DFT results

| Crystal | Space group | System | Method | Result |
|---|---|---|---|---|
| Li2ZnGeS4 | I-42m, No. 121 | - | DFT-PBEsol | C33 64.43 GPa; C44 20.27 GPa; Poisson's ratio (Hill) 0.315; polycrystalline longitudinal sound velocity 5.030 km/s; S-wave velocity of the polycrystalline material 2.616 km/s; Debye temperature from elastic constants 324.4 K |
| Hf3SSe3Te2 | P3m1, No. 156 | - | rev-vdW-DF2 | cell volume per atom 26.4 Å3/atom |
| CuC2NH2Br | P-1, No. 2 | +2.4% biaxial strain in the (010) plane, other dimensions held | HSE06+D3(BJ) | calculated energy gap 2.22 eV |
| VSi2C3 | P3m1 | - | MS1 | heat of formation 0.00 eV atom⁻¹ |
| Cu2PS4 | I-42m, No. 121 | +2.4% biaxial strain in the (001) plane | DFT-r2SCAN | calculated energy gap 0.00 eV |
| CsCdP | P4/nmm, No. 129 | - | PET-MAD-S 1.6 (machine-learned potential) | bulk modulus B0 24 GPa |
| W2C (ditungsten carbide) | R-3m, No. 166 | - | DFT-r2SCAN | cell volume per atom 12.4 Å3/atom |
| Cd3Hg3Se2Te4 | Cm, No. 8 | -1.2% uniaxial strain along [010] | Stillinger-Weber (force field) | cell volume per atom 31.6 Å3/atom |